{"compound": "Bi₅CuS₈", "space_group": "C2", "method": "r²SCAN", "distance to the next valence band [eV]": 0.44}